DFT results

r2SCAN+rVV10 predicts that a Cr_Ta center in Ta2O5 in Pmmn (x_Cr = 6.25%) (remark: doubtful: differences from other cells or methods may come from unequal k-meshes, smearings or other settings) has a maximum spin magnetic moment on a single atom of 0.942 μB.

r2SCAN+rVV10 gives the (001) surface of Hf2Sb in I4/mmm (18.9 Å film) a vacuum work function of 4.27 eV.

WC predicts that the (100) surface of Ti8Si in I4/mmm (4.3 Å thick film) has a vacuum work function of 2.77 eV.

DFT-r2SCAN predicts that a neutral Va_Pt center (next to 4 Cr and 8 Pt) in CrPt6Ga in P4/mmm (32 atoms/cell) has a DOS near EF (about ±0.4 eV) of 0.840 states/eV per atom, a spin polarisation near the Fermi level of 39.04 %, a net spin magnetisation per cell of 10.31 μB and a maximum spin magnetic moment on a single atom of 3.070 μB.

optB88-vdW gives Cl substituting for Se (site 2 of 4) in Cd5ZnSe4Te2 in P3m1 (1 in 16) a calculated HOMO-LUMO energy gap ΔEHL of 0.000 eV.

DFT-r2SCAN predicts that the (001) surface of In4GeS3 in Pmmn (8.5 Å thick film) has a DOS near EF (about ±0.2 eV) of 0.166 states/eV per atom.

DFT-PBEsol gives a P_O center (2-fold site) in In2Ti2O7 in C2/m (1-in-21 replacement) a net spin magnetisation per cell of 1 μB and a maximum spin magnetic moment on a single atom of 0.324 μB.

DFT-HSE06 predicts that a Sc_Nb center in A15 Nb3Al in Pm-3n (1-in-24 replacement) has a DOS near EF (about ±0.4 eV) of 0.808 states/eV per atom.